First-principles data

La3Ni3Sn (space group P63/m, No. 176); DFT-r2SCAN; g(E_F): 0.60 per eV per atom
ScAuGa2 (space group P4/mmm, No. 123); DFT-r2SCAN; g(E_F): 0.37 per eV per atom
La2RhPt6B (space group R-3m, No. 166); DFT-r2SCAN; g(E_F): 0.60 per eV per atom
Hf3Zr3CoAl2 (space group P-62m, No. 189); DFT-r2SCAN; g(E_F): 1.14 per eV per atom